| crystal | symmetry | system | functional | remark | result | experiment |
|---|---|---|---|---|---|---|
| OH-terminated amorphous HfO₂ (6.7 OH nm⁻²) | - | reaction O-H* + HfCp(NMe2)3 → O-Hf(C5H5)(NMe2)2* + HNMe2 (first ligand exchange), lateral cell size 1.19 nm² | RPBE//r2SCAN+rVV10 | not checked against measurements; includes a rearrangement of the surface; one patch of a glass that a learned potential made | adsorption energy before reaction (negative if bound) 0.31 eV | - |
| reaction CuCl* → Cu* + Cl* on Al-terminated θ-CuAl₂(001) precovered with 6.2 C₂H₅ per nm² | - | lateral cell area: 1.46 nm² | harmonic transition-state theory on rev-vdW-DF2 | this method missed its lab check on clean surfaces' barriers; the surface itself rearranges; the layer has a lower arrangement that the search missed | log10 of the forward rate constant in s⁻¹ (200 °C) 6.6; log10 of the forward rate constant in s⁻¹ (300 °C) 7.6; log10 of the forward rate constant in s⁻¹ (400 °C) 8.4 | - |
| low-cristobalite SiO₂(101) carrying 4.9 single (Q³) SiOH groups per 100 Å² | - | reaction O-SiH(NMe2)2* + OH → O-SiH(NMe2)(OH)* + NMe2 (ligand's substitution by a radical; following O-H* + SiH(NMe2)3 → O-SiH(NMe2)2* + HNMe2; the grafted Si is bonded to one O of the surface), lateral cell size 1.63 nm² | HSE06-D3(BJ)//r2SCAN+rVV10 with a CCSD(T) cluster correction | not checked against measurements | reaction energy (from the separated reactants to the separated products) -1.39 eV; reaction energy (from the separated reactants to the adsorbed products, before desorption) -2.12 eV; desorption energy of the gaseous product 0.72 eV | - |
| hexagonal La2O3 | P-3m1 | Y on La's site next to interstitial O, charge +2, at a 4-fold site of O, C1 symmetry, local vibrational mode: the highest of 2 | DFT (r2SCAN) | its lab check passed, but had no case like this; the structure may be metastable in r2SCAN | isotope shift of the harmonic wavenumber (¹⁸O in place of ¹⁶O at both of the defect's O) -25.6 cm-1 | - |
| NiSi2 | Fm-3m | fluorite-type structure | DFT (r2SCAN) | - | lattice constant a 5.384 Å | a = 5.395 Å (fluorite) |
| Cl_i defect in amorphous In-Ga oxide, cation ratio In:Ga = 3:1 | - | at a site where it rests at charge -1 as a chloride ion, with Cl bonded to In at 2.63 Å, In at 2.63 Å, In at 2.75 Å, In at 2.85 Å, Fermi level at the conduction band minimum, against ½Cl2 | HISS | a learned potential made the glass; not checked against measurements; one site in one model; includes a lasting rearrangement of the glass | formation energy (charge -1) -0.51 eV | - |
| InAlP2 (P-4m2) with Ge on 12.5% of the Al sites (1.4×10²¹ cm⁻³) | - | ordered alloy, periodic array of neutral dopants, at the undoped r2SCAN lattice, no spin-orbit coupling | HSE06 on r2SCAN geometries | not checked against measurements | calculated mean energy of the majority-spin Ge s level in the gap (above the valence band edge) 1.72 eV; calculated bottom of the majority-spin Ge s level in the gap (above the valence band edge) 1.51 eV; calculated top of the majority-spin Ge s level in the gap (above the valence band edge) 1.82 eV; filling of the majority-spin Ge s level in the gap 100 %; share on Ge of the majority-spin Ge s level in the gap 29 % | - |
| AlN:Ca,Ge (4.17 and 4.17 cat%, respectively), layered hexagonal structure with the layers fixed flat | - | stress-free, Al₄₄Ca₂Ge₂N₄₈ SQS supercell, one configuration | DFT (LDA) | the same calculation in HSE06 missed its lab check | calculated band gap (counting any defect levels) 2.64 eV | - |
| hydroxylated monoclinic ZrO2(001), with 7.5 bridging OH per nm² | - | Cl atom (in AlCl2; bonded to Al) of the adsorbed product of the step O-H* + AlCl3 → O-AlCl2* + HCl, coverage 0.93 per nm² | HSE06 ΔSCF on r2SCAN+rVV10 geometries | not checked against measurements; the product may have lower forms | core-level Cl 2p3/2 binding-energy shift (relative to Cl bonded to Al in gaseous AlCl3) -3.01 eV | - |
| amorphous Ga-Zn oxide (Ga:Zn = 1:1) | - | Ga atom (with a share of the trapped electrons; neighbours O at 1.89, 1.89 and 1.90 Å; nearest metal Zn at 2.51 Å; 3.22 Å from the defect) at interstitial H (charge -1; as a hydroxyl; nearest metals Zn at 2.5 Å, Ga at 2.5 Å, Zn at 2.5 Å, Ga at 2.6 Å and Ga at 3.0 Å) | LAK ΔSCF on r2SCAN geometries | not checked against measurements; a learned potential made the glass; metals trap two of the electrons; includes a lasting rearrangement of the glass; without the cell's charged background, about 0.2 eV higher per unit of positive charge | core-level Ga 2p binding-energy shift (relative to its element's mean in the defect-free film) -0.98 eV | - |
| the reaction CHCCCHO* → CHCCCH* + O* on Ir(100) | - | - | RPBE//rev-vdW-DF2 | - | activation barrier from the adsorbed reactant 1.07 eV | - |
| CHCOH adsorbed on Al/Cu-terminated η2-CuAl(001) (axes b < c < a) | - | - | detailed balance with unit sticking on optB88-vdW//rev-vdW-DF2 | the same calculation in rev-vdW-DF2 missed its lab check on binding energies | log10 of the desorption rate constant in s⁻¹ (200 °C) -10.8; log10 of the desorption rate constant in s⁻¹ (300 °C) -5.9; log10 of the desorption rate constant in s⁻¹ (400 °C) -2.4 | - |
| vacancy on the Ga site near the interface of SiO₂ and GaN (11̄00) | - | distance into GaN from interface 2: 0.6 Å, first coordination shell of 3 N and 1 O | hybrid DFT (HSE06) | one site in one model; includes a wider rearrangement of the stack; the carrier is trapped on other atoms nearby; not converged with the cell's size; this method missed its lab check | transition level above valence band of amorphous SiO2 (+1/0) 3.76 eV; transition level below conduction band of amorphous SiO2 (+1/0) 3.71 eV | - |
| 4H-SiC | P63mc | Cl on C's site next to interstitial O, 4H polytype, charge 0, Cs symmetry, local vibrational mode: the only one found about its light atoms | RPBE at r2SCAN's lattice | - | harmonic wavenumber 1023 cm-1 | - |
| amorphous SnO2 | - | one H2O molecule, at one cell's bottleneck, in a ring of 5 Sn and 5 O atoms, centred 0.96 Å from the nearest atom of the undisturbed glass, closest contact H to O 1.33 Å, at the transition state | r2SCAN+rVV10 | a learned potential made the glass; bonds of the glass change; for the intact gas, which may also react with the glass; the barrier is only a lower bound for its path | harmonic wavenumber of the guest with the glass held still (7th highest mode) 550 cm-1; harmonic wavenumber of the guest with the glass held still (8th highest mode) 330 cm-1 | - |
| near-interfacial oxygen vacancy in the SiO₂/Si(001) system | - | 0.0 Å into the Si from interface 1, total charge 0, reaction: Si-Si + NH3 → Si-NH2 + H-Si | DFT (r2SCAN) | one path at one site in one model; the bonds that change differ from those named; may include a change elsewhere in the stack; more than one step, with one saddle converged; only H's modes are counted, with one too many at the saddle; not checked against measurements | zero-point correction to the forward barrier (with hydrogen) -0.158 eV; zero-point correction to the forward barrier (with deuterium) -0.112 eV; zero-point correction to the reverse barrier (with hydrogen) -0.027 eV; zero-point correction to the reverse barrier (with deuterium) -0.019 eV; zero-point correction to the reaction energy (with hydrogen) -0.131 eV; zero-point correction to the reaction energy (with deuterium) -0.092 eV | - |
| O vacancy near the interface of SiO₂ on Si-strained Si₀.₇₅Ge₀.₂₅(001) | - | d = 0.4 Å from interface 1 into a-SiO₂, local coordination 2 × Si | HISS | one site in one model; the same calculation in HSE06 missed its lab check | effective correlation energy U (charge +1) -2.66 eV | - |
| MgZnO2 | Pmc21 | Ba on Mg's site, an ordered alloy | DFT (r2SCAN) | - | unpaired electrons (charge +1) 1; unpaired electrons (charge 0) 0.0 | - |
| amorphous HfOF₂ model | - | reaction Hf(NMe2)3* + F* → Hf vacancy + HfF(NMe2)3(g) at a top Hf atom (originally bonded to 6 F), A = 1.39 nm² per surface cell | r2SCAN+rVV10 | not checked against measurements; one site of one small amorphous model | desorption energy of the etch product 3.84 eV | - |
| amorphous In-Zn mixed oxide with a molar In-to-Zn ratio of 1:5 | - | O atom (neighbours Zn at 1.93 Å (which has 4 O), Zn at 2.00 Å (4 O), In at 2.10 Å (5 O), Zn at 2.16 Å (5 O); 2.53 Å from the defect) at an O vacancy (charge +2; the missing O was bonded to 3 In and 2 Zn; nearest metals In at 2.5 Å, In at 2.5 Å, Zn at 2.5 Å, In at 2.6 Å and Zn at 2.7 Å), broadening of 1 eV, energy axis shifted so the ZnO peak matches experiment | r2SCAN with half a core hole | not checked against measurements; a learned potential made the glass | peak cross-section of the O K-edge absorption (1st of 2 peaks) 1.20 Mb; peak cross-section of the O K-edge absorption (2nd of 2 peaks) 0.40 Mb | - |
| CH₃CH(CH₃)OH* on I-precovered Mo(110), 5.3 I nm⁻² | - | lateral cell area: 1.12 nm² | optB88-vdW//rev-vdW-DF2 | the same calculation in rev-vdW-DF2 missed its lab check on clean surfaces | adsorption energy (negative if bound) -0.81 eV; change in adsorption energy from the clean surface (positive if weaker) 0.27 eV | - |
| Cl/Si(100)-(2×1) (1 ML, one Cl per dimer atom) | - | F atom (bonded to Si of the surface; 2.0 Å below the adsorbate-free surface's top heavy atom) of reacted SF4 (split into F2S (with no bond to the surface) and 2 × F (on Si)), surface coverage 0.85 nm⁻² | r2SCAN ΔSCF on r2SCAN+rVV10 geometries | not checked against measurements; other products may be lower | core-level F 1s binding-energy shift (relative to F bonded to S in gaseous SF4, a mean over 4 such atoms) -2.83 eV; initial-state part of the F 1s shift (relative to F bonded to S in gaseous SF4, a mean over 4 such atoms) -0.50 eV; final-state (screening) part of the F 1s shift (relative to F bonded to S in gaseous SF4, a mean over 4 such atoms) -2.33 eV | - |
| aqueous [TiOF(OH)₃]²⁻/[TiF(OH)₄]²⁻ couple with H⁺ uptake | - | - | r2SCAN-D4/SMD//B3LYP-D4 with no outer waters | the same calculation in ωB97M-V/SMD missed its lab check; the method's mean absolute error on like measurements is 0.26 V | standard reduction potential vs SHE -1.24 V | - |
| clean MgO(100) surface | - | F atom (bonded to Mo; one of 2 alike) of intact adsorbed MoF6, surface coverage 0.71 nm⁻² | r2SCAN+rVV10 | a bond of the surface opens | bond length F-Mo 1.85 Å; height above the adsorbate-free surface's top heavy atom 3.9 Å | - |
| α-Al2O3 | R-3c | La on Al's site next to Zr on Al's site, in its lowest form at each charge | DFT (r2SCAN) | not checked against measurements | relaxation volume (charge 0) 31.1 Å³ | - |
| a single Si adatom on Au(111) | - | - | transition-state theory on RPBE with r2SCAN+rVV10's prefactor | the same calculation in r2SCAN+rVV10 missed its lab check on barriers; only a scale, as the barrier is under 3 kT | rate per path of hopping in the easiest direction (400 °C) 3.4e+11 s⁻¹ | - |
| amorphous In-Ga mixed oxide with a molar In-to-Ga ratio of 1:5 | - | Ga atom (bonded to 4 O; 3.65 Å from the defect) at an O vacancy holding one H (charge -1; as H on metal; the missing O was bonded to 1 In and 2 Ga; nearest metals Ga at 1.6 Å, Ga at 2.0 Å, In at 2.2 Å, Ga at 3.3 Å and Ga at 3.3 Å) | DFT (r2SCAN) | such values missed their lab check; a learned potential made the glass; metals trap two of the electrons, and in HSE06 such forms are almost never as stable as charge +1 | quadrupole coupling C_Q of ⁷¹Ga 8.0 MHz; field-gradient asymmetry η 0.33 | - |
| thermal ALD of ZrAl3 on Al-terminated D023-ZrAl3(110) from ZrF4, then Al(CH3CH(CH2)CH3)3 | - | doses: 10 Pa for 2 s then 100 Pa for 10 s, with 5 s purges | a mean-field microkinetic model on rev-vdW-DF2 (worse than guessing on published processes) | this model missed its lab check; the cycles deposit an excess of the co-reactant's metal; the co-reactant alone keeps depositing its own metal; growth may be false, as a reactant would probably just condense | net Al growth per cycle (200 °C) 6000 atoms/nm²; net Zr growth per cycle (200 °C) 0.13 atoms/nm² | - |
| C | Fd3̄m | substitutional niobium atom, charge 0, spin 1/2, about D2d symmetry, nucleus: C with 4 C at 1.54 to 1.56 Å, 2.95 Å from the atom with the most spin, mean of 8 alike | DD-PBE0 on HSE06 geometries | - | isotropic ¹³C hyperfine coupling a 2.50 MHz; axial ¹³C hyperfine coupling b (A∥ = a + 2b) 0.68 MHz; net spin on the atom (in its Voronoi cell) 0.004 electrons | - |
| transformation of CH₃C(O)OOH plus GeF₂(OH)(SiH₃) into CH₃COOH plus GeF₂(OH)(OSiH₃) under aqueous conditions | - | un-ionized molecules at 1 M in pure water, without explicit solvation | DLPNO-CCSD(T)/CBS//B3LYP-D4 plus ωB97M-V/SMD solvation | checked against only a few measurements | Gibbs energy of reaction at 25 °C -427.8 kJ/mol | - |
| the aqueous cleavage of the Si-P bond of SiH2(OH)-PH2 (a cluster model of phosphorus-doped silicon) by water (helped by H3PO4) | - | 3 further explicit waters, etchant at 1 mol/L, associative path | ωB97M-V/SMD//B3LYP-D4 | this method missed its lab check | Gibbs energy of the reactant complex relative to the separated reactants (25 °C) 20.0 kJ/mol; Gibbs energy of the first transition state relative to the separated reactants (2 H transfers, 25 °C) 79.8 kJ/mol; Gibbs energy of the first intermediate relative to the separated reactants (with the bond whole, 25 °C) 57.9 kJ/mol; Gibbs energy of the second transition state relative to the separated reactants (Si-O forms, 25 °C) 72.8 kJ/mol; Gibbs energy of the second intermediate relative to the separated reactants (adduct, 25 °C) 37.2 kJ/mol; Gibbs energy of the product complex relative to the separated reactants (25 °C) -46.8 kJ/mol | - |
| Ru(10-10) with 1.1 Cl per nm² on its terrace | - | etch step *RuO + *Cl → RuOCl(g) (the Ru is an adatom, and takes Cl from the terrace), 0.92 nm² cell | r2SCAN+rVV10 | r2SCAN+rVV10's magnetism here may be an artefact; the saddle may be that of another motion | Ru-Cl distance at the transition state (a bond that the reaction forms) 3.33 Å; Ru-Cl distance at the transition state (a bond that the reaction breaks, shorter of two) 2.30 Å; Ru-Cl distance at the transition state (a bond that the reaction breaks, longer of two) 3.31 Å; lower bound on the transition state's imaginary frequency 91 cm-1 | - |